Calculated properties

## SiO2 on Si0.75Ge0.25(001) strained to Si, Si dangling bond (backed by two Si and one Ge, a centre of the Pb family) with added F near the interface, 0.9 Å into the Si0.75Ge0.25 from interface 1
DFT (r2SCAN) results
remark: one site in one model; shallow levels aren't counted; a lower structure may be missing
charge state stable throughout the band gap of Si0.75Ge0.25: 0.00 e